When Cs₂LiYbI₆ [Fm3̄m, No. 225] is calculated with r²SCAN+rVV10, the magnitude of ms(Yb) with SOC is 0.56 μB and the total spin magnetization with SOC is 0.74 μB per formula unit.

We ran r²SCAN+U on PuO(CO₃) [P6₃/mmc, No. 194] and found that its magnitude of ms(Pu) with SOC is 3.31 μB.